DFT results

r²SCAN gives N substituting for P (site 1 of 2) in SrV2P4O14 (P-1) (1 in 8) a net spin moment of the cell of 8 μB and a largest spin moment on one atom of 1.906 μB.
HSE06 gives antimony at the tellurium position (Sb<sub>Te</sub>) (next to 4 Hg) in Hg<sub>4</sub>Zn<sub>2</sub>Se<sub>3</sub>Te<sub>3</sub> (Pm) (1 in 6) (remark: doubtful) a net spin moment of the cell of 0.001 μB and a largest spin moment on one atom of 0.001 μB.
HSE06 predicts that sodium at the barium position (Na<sub>Ba</sub>) in Ba<sub>2</sub>CaS<sub>3</sub> (P-3m1) (1 in 8) (remark: doubtful) has a net spin moment of the cell of 0.250 μB and a largest spin moment on one atom of 0.024 μB.
r²SCAN predicts that a neutral chlorine vacancy (V<sub>Cl</sub>) in elpasolite cesium sodium yttrium chloride (30-atom cell) has a net spin moment of the cell of 1 μB and a largest spin moment on one atom of 0.224 μB.
HISS gives tellurium at the selenium position (Te<sub>Se</sub>) (8-fold site) in CmSe<sub>2</sub> (P4/nmm) (1 in 16) a net spin moment of the cell of 55.98 μB and a largest spin moment on one atom of 6.862 μB.
GGA-PBEsol predicts that V substituting for Zn in wurtzite-stannite Cu2ZnGeS4 (Pmn21) (1 in 4) has a net spin moment of the cell of 2.915 μB and a largest spin moment on one atom of 1.963 μB.
r²SCAN gives LuGaB<sub>2</sub>O<sub>5</sub>N (P1) (middle pair) a net spin moment of the cell of 2 μB, a largest spin moment on one atom of 0.511 μB and an interaction energy of the pair (negative for attraction) of 0.029 eV.
r²SCAN gives chromium at the silicon position (Cr<sub>Si</sub>) (site 1 of 2) in keatite (silica) (1 in 12) a net spin moment of the cell of 2 μB and a largest spin moment on one atom of 1.583 μB.
GGA-PBEsol gives lanthanum at the barium position (La<sub>Ba</sub>) in Ba<sub>4</sub>SrAu<sub>2</sub>O<sub>8</sub> (I4/mmm) (1 in 12) (remark: doubtful) a net spin moment of the cell of 0.484 μB and a largest spin moment on one atom of 0.086 μB.
MS-PBEl predicts that arsenic at the selenium position (As<sub>Se</sub>) in ordered CaSe<sub>0.5</sub>Te<sub>0.5</sub> (P4/mmm) (10% As) has a net spin moment of the cell of 1 μB.
revTPSS predicts that ruthenium at the magnesium position (Ru<sub>Mg</sub>) in pyrite-type magnesium peroxide (1 in 8) has a net spin moment of the cell of 2 μB and a largest spin moment on one atom of 0.891 μB.
GGA-PBEsol gives silver at the magnesium position (Ag<sub>Mg</sub>) in MgZn<sub>2</sub>Se<sub>2</sub>Te (Imm2) (1 in 5) (remark: doubtful: the moment doesn't fit the electron count, so bands are partly filled on this k-mesh) a net spin moment of the cell of 0.671 μB and a largest spin moment on one atom of 0.116 μB.
HSE06+D3(BJ) gives nitrogen at the oxygen position (N<sub>O</sub>) in molybdenum oxytetrachloride (I4) (1 in 4) a net spin moment of the cell of 1 μB and a largest spin moment on one atom of 0.275 μB.
r²SCAN gives lead at the tungsten position (Pb<sub>W</sub>) in scheelite-type barium tungstate (25% Pb) a net spin moment of the cell of 2 μB and a largest spin moment on one atom of 0.584 μB.
GAM predicts that neutral antisite iron on the sulfur sublattice (Fe<sub>S</sub>) in NaFeS<sub>2</sub>O<sub>8</sub> (C2/m) (36-atom cell) (remark: not the ground state) has a net spin moment of the cell of 17 μB and a largest spin moment on one atom of 4.046 μB.
HSE06 predicts that neutral oxygen in an interstitial position (O<sub>i</sub>) in Ni<sub>7</sub>Zn (Fm-3m) (32-atom cell) (remark: doubtful: the cells may be in different spin or electronic states, so their differences needn't come from the stated change) has a net spin moment of the cell of 21.35 μB and a largest spin moment on one atom of 0.933 μB.
r2SCAN+rVV10 predicts that neutral oxygen in an interstitial position (O<sub>i</sub>) in Rb<sub>2</sub>Mn<sub>3</sub>S<sub>4</sub> (Ibam) (36-atom cell) (remark: not the ground state) has a net spin moment of the cell of 60 μB and a largest spin moment on one atom of 4.411 μB.
TASK predicts that a substitutional Zn impurity at the B site (site 2 of 5) in rhombohedral Al2B5N7 (No. 160) (20% Zn doping) (remark: doubtful: the moment doesn't fit the electron count, so bands are partly filled on this k-mesh) has a net spin moment of the cell of 0.714 μB and a largest spin moment on one atom of 0.542 μB.
r²SCAN predicts that gallium at the nickel position (Ga<sub>Ni</sub>) in NiTl<sub>2</sub>OsO<sub>6</sub> (Fm-3m) (1 in 4) (remark: not the ground state; doubtful: the moment doesn't fit the electron count, so bands are partly filled on this k-mesh) has a net spin moment of the cell of 7.219 μB and a largest spin moment on one atom of 1.754 μB.
LDA gives oxygen at the nitrogen position (O<sub>N</sub>) (site 2 of 4) in Ga<sub>2</sub>Al<sub>5</sub>N<sub>7</sub> (Imm2) (7.14% O) (remark: doubtful) a net spin moment of the cell of 0.000 μB and a largest spin moment on one atom of 0.000 μB.
GGA-PBEsol predicts that Ag on the Be site in wurtzite BeO (P6₃mc) (1 in 18) has a net spin moment of the cell of 0.999 μB and a largest spin moment on one atom of 0.359 μB.
r²SCAN predicts that a neutral arsenic vacancy (V<sub>As</sub>) in CaMn<sub>2</sub>NAs (Cmcm) (30-atom cell) has a net spin moment of the cell of 1 μB and a largest spin moment on one atom of 3.467 μB.
SCAN gives neutral fluorine in an interstitial position (F<sub>i</sub>) in Mg<sub>2</sub>CuAs<sub>2</sub>O<sub>8</sub> (P-1) (26-atom cell) a net spin moment of the cell of 1 μB and a largest spin moment on one atom of 0.702 μB.
HSEsol predicts that Mg substituting for In (next to 1 P and 3 Sb) in In2Al3P3Sb2 (R3m) (1 in 8) (remark: doubtful) has a net spin moment of the cell of 0.000 μB and a largest spin moment on one atom of 0.000 μB.